crystal	symmetry	system	functional	remark	result
K3NiO2	No. 92	Co incorporated on the Ni sublattice, 1/4 substitution	GGA-PBEsol	-	M_tot per cell 5 Bohr magnetons; largest atomic spin magnetic moment 1.659 Bohr magnetons
Mg3BN3	P4/mmm	neutral B interstitial, 56-atom cell	BEEF-vdW	-	M_tot per cell 1 Bohr magnetons; largest atomic spin magnetic moment 0.067 Bohr magnetons
Ba3Zn2P4	C2/m	In substituting for Zn, 1 in 8	r2SCAN+D3(BJ)	doubtful	M_tot per cell 0.330 Bohr magnetons; largest atomic spin magnetic moment 0.015 Bohr magnetons
2H-MoSe2	P63/mmc	Sn substituting for Mo, 1 in 8	r2SCAN+D3(BJ)	-	M_tot per cell 1.988 Bohr magnetons; largest atomic spin magnetic moment 0.501 Bohr magnetons
MgPbSn2Te4	No. 10	Bi incorporated on the Pb sublattice, 1/4 substitution	r2SCAN+rVV10	doubtful	M_tot per cell 0.342 Bohr magnetons; largest atomic spin magnetic moment 0.132 Bohr magnetons
WMo3S3Se5	No. 6	Sb incorporated on the Se sublattice (site 4 of 5), 1/10 substitution	rVV10	doubtful	M_tot per cell 0.295 Bohr magnetons; largest atomic spin magnetic moment 0.066 Bohr magnetons
Cu2ZnGeTe4	No. 121	vanadium incorporated on the Zn sublattice, 1/5 substitution	HSE06	doubtful	M_tot per cell 1 Bohr magnetons
ZnSiO3	R3m	Ga substituting for Zn, 1 in 7	GGA-PBEsol	-	M_tot per cell 1 Bohr magnetons; largest atomic spin magnetic moment 0.048 Bohr magnetons